Simulation summary

TASK run on an O vacancy with added F near the interface of HfO2/SiO2 on Si(001) (model 2), 0.0 Å into the Si from interface 1, the upper (001) face of Si against SiO2 (remark: one site in one model; the same calculation in HSE06 missed its lab check) finished: thermodynamic transition level ε(+1/-1) relative to the Si valence band maximum = 0.43 eV